Computed values

Q: What does r²SCAN+D4 give for a sheet of LiCN4H2O (P-1) (2 layers)?
A: The ionization potential (IP) is 6.0 eV.

Task: estimate the HSE03 result for the (001) surface of AlNbO4 (P2/c) (7.3 Å film).
Answer: ionization potential (IP) 7.5 eV

Q: What does optB88-vdW give for a sheet of ordered W0.5Mo0.5S1.5Se0.5 (Pmc21) (3 layers) (remark: doubtful)?
A: The ionization potential (IP) is 5.9 eV.

Q: What does HSE06 give for a sheet of MgPSe3?
A: The ionization potential (IP) is 6.6 eV.